DFT results

SevenNet-l3i5+D3(BJ) (machine-learned potential) gives InAl3O6 [R-3, #148] a volume of 10 Å^3/atom. PET-OMat-S+D3(BJ) (machine-learned potential) gives ZrTi2VO8 [Cm, #8] a volume of 13 Å^3/atom. PBE predicts that RhCu3 [Cmmm] (+1.5% biaxial strain in the (001) plane) has a volume of 13 Å^3/atom. LDA predicts that Nb5SiC6 [P31m] has a volume of 12 Å^3/atom. r2SCAN predicts that HfWN2 [P-6m2] (-1% biaxial strain in the (10-10) plane) has a volume of 11 Å^3/atom. r2SCAN gives KLaHf2O6 [Amm2] a volume of 14 Å^3/atom. CHGNet 0.3.0 (machine-learned potential) predicts that BaSnO2S [P4/mmm] has a volume of 19 Å^3/atom. PBE gives InGa3Sb4 [Pmm2] a volume of 32 Å^3/atom.